Simulation summary

Ag3Al5S9 (P21); r²SCAN+rVV10; G: 20 GPa; Young's modulus: 54 GPa
Si2Te (Cmcm); r²SCAN+D4; G: 21 GPa; Young's modulus: 52 GPa